Calculations on the third transition state in the aqueous oxidation of the Ge-Si bond of GeH(SiH3)(OH)-SiH3 (a cluster model of SiGe) by H2O2 with F⁻ (3 further explicit waters, etchant at 1 mol/L, its parts already together, multistep oxidation; at this point: Ge-O forms, Ge-Si breaks, O-O breaks and 2 H transfers) with ωB97M-V/SMD//B3LYP-D4 yield a Ge-Si Wiberg bond order (bond to the leaving group) of 0.41, an intrinsic atomic orbital charge on the central Ge of 0.26 e, an intrinsic atomic orbital charge on the leaving Si of 0.83 e and a Ge-O Wiberg bond order (forming bond) of 0.15. With PBE0-D3(BJ)/SMD//B3LYP-D4, we obtain for HF-induced splitting of Ga(OH)2(H2O)-AsH2 (GaAs model cluster) at its Ga–As bond under aqueous conditions (4 further explicit waters, etchant at 1 mol/L, an alternative to the lowest path found, direct path with no adduct) (remark: this method missed its lab check; the metal has fewer neighbors than in many solids, so may react far more easily than its film; the metal may hold too few waters; ωB97M-V's barriers on metals are below measured ones) a Gibbs energy barrier at 25 °C (largest rise from the reactants or any minimum reached first) of 84.9 kJ/mol. Calculations on Ru(CO)5* dissociation to Ru(CO)4* and CO* on Al-precovered, Al-terminated RuAl(100) (14.9 added atoms/nm²) (1.61 nm² cell) with r²SCAN+rVV10//rev-vdW-DF2 (remark: the same calculation in rev-vdW-DF2 missed its lab check on clean surfaces' barriers; the surface itself rearranges; the layer is metastable; further bonds break past the saddle) yield an energy of the transition state relative to the gas-phase reactant of -2.59 eV and an energy of the transition state less that on the clean surface, both relative to the gas of -0.78 eV. Calculations on Os on Ga's site in wurtzite GaN in P63mc (charge +3, spin 1, about C3v symmetry, nucleus: Ga with 4 N at 1.91 to 2.09 Å, 3.24 Å from the atom with the most spin, mean of 3 alike) with DFT-HSE06 yield a quadrupole coupling eQVzz/h of ⁶⁹Ga of 46.7 MHz, a field-gradient asymmetry η of 0.20, a net spin on the atom (in its Voronoi cell) of 0.014 electrons, a net s spin on the atom (in its PAW sphere) of 0.002 electrons, a net p spin on the atom (in its PAW sphere) of 0.011 electrons and a net d spin on the atom (in its PAW sphere) of 0.003 electrons.